Calculated properties

In7Ni3 (Im-3m)
functional: r²SCAN
mass density: 8.39 g/cm^3
formation energy ΔE_cp relative to the most competing phases: -15 meV/atom
cohesive energy per atom: 3.26 eV atom⁻¹
N(E_F): 0.21 per eV per atom

WSn4Hg3Ag8Se16 (P1)
functional: r²SCAN+rVV10
mass density: 6.45 g/cm^3
formation energy ΔE_cp relative to the most competing phases: 113 meV/atom
cohesive energy per atom: 3.11 eV atom⁻¹